Calculated properties

Cs2PbBr4 (C2/m) was studied in PBE0, where its computed VBM–CBM gap equals 4.4 eV.

BaSr2CaMg4Co4Sn8 (I4/mmm) was studied in HSEsol, where its computed VBM–CBM gap equals 0.0 eV.

Within PBEsol, Ce2LiCuO2S2 (P21/m) is found to have a computed VBM–CBM gap of 0.0 eV.

Within PBE0, tetragonal Ca2HfTiO6 (calcium hafnium titanium oxide) (#87) is found to have a computed VBM–CBM gap of 5.3 eV.

Within HSE06, TaNi (Pm-3m) is found to have a computed VBM–CBM gap of 0.0 eV.

Ti2NbCo8Al (Fmmm) was studied in HSE06, where its computed VBM–CBM gap equals 0.0 eV.

Within TM, tetragonal lanthanum ferrite (#127) is found to have a computed VBM–CBM gap of 0.0 eV.

tetragonal Co-Pd compound Co4Pd5 (#139) was studied in r²SCAN, where its computed VBM–CBM gap equals 0.0 eV.